| compound | symmetry | theory | result |
|---|---|---|---|
| MnS | Amm2, orthorhombic | r²SCAN | electron DOS mass mde 0.94 m0; effective density of states in the conduction band at 300 K 2.3e+19 cm^-3; energy difference from the first conduction band to the next with the same spin 0.22 eV; effective mass of holes 1.3 m0; mh* (DOS) 3.3 m0; NV (300 K) 1.5e+20 cm^-3 |
| MgOsO4 | Cmmm, orthorhombic | r²SCAN | mh* (∥ c) 0.56 m0; effective hole mass parallel to a 8.8 m0; hole effective mass along the b axis 13 m0 |
| CaSn2F6 | P-1 | r2SCAN+rVV10 | single-crystal elastic constant C11 59.0 GPa; single-crystal elastic constant C12 10.5 GPa; single-crystal elastic constant C13 20.8 GPa; single-crystal elastic constant C22 74.4 GPa; single-crystal elastic constant C23 11.1 GPa; single-crystal elastic constant C33 41.7 GPa |
| Fe11O12 | P-1, triclinic | r2SCAN+U | number of electrons in occupied 3d states per Fe atom 6.1; VBM-referenced center of mass of the occupied Fe 3d partial DOS -4.08 eV; number of electrons in occupied 2p states per O atom 5.2; VBM-referenced center of mass of the occupied O 2p partial DOS -4.28 eV |
| Cs3Ca2InCl9 | P-3m1 | r2SCAN+rVV10 | cell volume per atom 31 A^3/atom |
| Li3TiF6 | C2/c, monoclinic | r2SCAN+U shifted to the HSE06 gap | index of refraction at 589 nm along a principal axis tilted 21° from a 1.44; refractive index for 589 nm light polarised parallel to the b-axis 1.46; refractive index at 29° from [001] at a wavelength of 589 nm 1.47 |
| IrAgBi6 | C2/m, monoclinic | r2SCAN+rVV10 | D(EF) with spin-orbit interaction 0.42 per eV per atom |
| C11H11ClO3 | P21, monoclinic | r2SCAN+rVV10 | splitting of the top two valence bands 0.00 eV |
| TiV5Mo4 | P4/mmm, tetragonal | r²SCAN | unscreened Drude plasma energy 5.53 eV; lowest bare plasma energy over all polarisations 3.86 eV; lowest plasmon excitation energy 10.90 eV; −ε1/ε2 at 633 nm 0.01; opaque-surface solar absorptance α_sol 34 %; visible light transmission (VLT) through a 10 nm film 16 % |
| Ba2Mg4ZnGa3 | P-4m2, tetragonal | r²SCAN | unscreened Drude plasma energy 4.02 eV; lowest bare plasma energy over all polarisations 3.48 eV; lowest plasmon excitation energy 10.67 eV; −ε1/ε2 at 633 nm 0.24; opaque-surface solar absorptance α_sol 38 %; visible light transmission (VLT) through a 10 nm film 37 % |
| K3Re2OBr10 | I422, tetragonal | r2SCAN+rVV10 | net magnetization 0.0 μ_B/atom |
| Pb2InTaO6 | C2/m, monoclinic | r²SCAN | r2SCAN gap without SOC 2.73 eV |
| Zn2Mn9O13 | P-1, triclinic | r2SCAN+U | electron DOS mass mde 4.3 m0; effective density of states in the conduction band at 300 K 2.2e+20 cm^-3; energy difference from the first conduction band to the next with the same spin 0.45 eV; effective mass of holes 2.8 m0; mh* (DOS) 5.1 m0; NV (300 K) 2.9e+20 cm^-3 |
| CuNi2Br6 | P-1, triclinic | r2SCAN+U+rVV10 | net magnetization 0.0 μ_B/atom |
| MgZnSnO4 | Imma, orthorhombic | r²SCAN | single-crystal elastic constant C44 103 GPa; single-crystal elastic constant C55 85.0 GPa; single-crystal elastic constant C66 54.5 GPa |
| CaPdSi2 | Cmcm | r²SCAN | wavelength of the reflectance dip 510 nm; reflectance at the dip 34 % |
| HfCu2Au2 | R-3m, rhombohedral | r²SCAN | unscreened Drude plasma energy 5.79 eV; lowest bare plasma energy over all polarisations 4.97 eV; lowest plasmon excitation energy 11.94 eV; opaque-surface solar absorptance α_sol 43 %; visible light transmission (VLT) through a 10 nm film 31 %; spectral extent of optical hyperbolicity 0.00 eV |
| Rb3MgGe2Br9 | P-3m1, trigonal | r²SCAN | r2SCAN gap without SOC 2.14 eV |
| HfTiMnRh | P4mm, tetragonal | r²SCAN | real part ε1 of the complex permittivity for 633 nm light 8.8; imaginary part of the dielectric constant at a wavelength of 633 nm 23 |
| Ce2O2S | P-3m1, trigonal | r²SCAN | volume scaling exponent of the magnetic moment 0.13; bulk modulus of elasticity 100 GPa |
| Zr9C4O2 | P-3c1, trigonal | r²SCAN | net magnetization 0.1 μ_B/atom |
| La5Sn3O | P63/mcm, hexagonal | r²SCAN | number of electrons in occupied 5p states per Sn atom 2.9; centroid of the occupied Sn 5p PDOS (EF = 0) -1.58 eV; number of electrons in occupied 2p states per O atom 4.8; centroid of the occupied O 2p PDOS (EF = 0) -4.74 eV |
| Y6MnSb2 | P-62m, hexagonal | r2SCAN+rVV10 | local magnetic moment on Mn -3.86 Bohr magnetons |
| Sr2PtAuAl4 | Amm2, orthorhombic | r²SCAN | real part ε1 of the complex permittivity for 633 nm light -3.8; imaginary part of the dielectric constant at a wavelength of 633 nm 12 |